Calculated properties

PBE+D3(BJ) predicts that NiAs-type baria (No. 194) (-1% isotropic strain within the (0001) plane) has an E(ε) − E(0) of 2.245 meV atom⁻¹ and a mean in-plane normal stress in the tension-positive convention of -1.646 GPa.

HSE06 hybrid DFT predicts that Rh2O3 (R-3c) (+2% biaxial strain in the (0001) plane) has a theoretical lowest direct bandgap of 2.548 eV. Experimentally, unstrained Rh2O3 (III, Pbca) has a band gap of 1.2 eV.

DFT (PBEsol) predicts that ZnSc2O4 (Fd-3m) has a volume per atom of 12 Å³/atom.

DFT-LDA predicts that PbAlTe (No. 166) has a volume per atom of 31 Å³/atom.

DFT (PBE) predicts that NiRuGe<sub>2</sub> (No. 4) (at a pressure of 8 GPa) has a total density of states (TDOS) at E<sub>F</sub> of 0.148 states/eV per atom.

DFT (PBEsol) predicts that Sr2BiNbO6 (Amm2) has a Θ<sub>D</sub> (elastic) of 188.8 K.

MACE-MPA-0 (machine-learned potential) predicts that orthorhombic barium metatitanate (+4.5% axial strain in the [100] direction) has an E(ε) − E(0) of 13.14 meV atom⁻¹ and a uniaxial stress σ (positive in tension) of 6.872 GPa.

DFT (PBE) gives As<sub>4</sub>O<sub>4</sub>SeTe (No. 12) (remark: doubtful: the gap is so narrow that the bands may be inverted) a conduction-band effective mass of 0.32 m₀.

HSE06@PBE predicts that ordered In<sub>0.5</sub>Ga<sub>0.5</sub>P (No. 156) (+1% axial strain in the [11-20] direction) has a theoretical electronic band gap of 1.4 eV. As measured, unstrained In0.5Ga0.5P (alloy, F-43m) has a band gap of 1.92 eV (298 K, totally disordered alloy, near 1:1 Ga:In).

HSE06 hybrid DFT gives MgGeO<sub>2</sub> (No. 129) a theoretical electronic band gap of 2.1 eV.

DFT-LDA predicts that ordered CdS<sub>0.5</sub>Se<sub>0.5</sub> (No. 123) has an incompressibility of 81 GPa.

PET-OMat-S (machine-learned potential) predicts that ordered Hf<sub>0.125</sub>Ti<sub>0.875</sub>Si (No. 6) has an E<sub>form</sub> of -0.8 eV atom⁻¹.

r2SCAN meta-GGA predicts that MnTl<sub>2</sub>F<sub>4</sub> (No. 91) has a total magnetic moment per atom of 0.7 Bohr magnetons per atom.

DFT (PBEsol) predicts that C15 ZrFe2 (Fd-3m) (-1.5% uniaxial strain along [110]) has a density of 8.131 g/cc, a mean nearest-neighbor separation of 2.571 Å, a minimum first-shell coordination distance d<sub>min</sub> of Zr of 2.845 Å, a largest Zr–ligand distance in the first coordination shell of 3.009 Å and a strain averaged over the two transverse directions of 0.454 %. Experimentally, unstrained ZrFe2 (Fd-3m) has a density of 7.69 g/cm³.

HSE06@PBE gives AlAuF<sub>4</sub> (No. 65) a theoretical electronic band gap of 1.9 eV.

DFT-LDA predicts that BiFeSrBaO<sub>6</sub> (No. 216) (+2.4% isotropic strain within the (001) plane) (remark: not the ground state) has a total magnetic moment per atom of 0.3 Bohr magnetons per atom.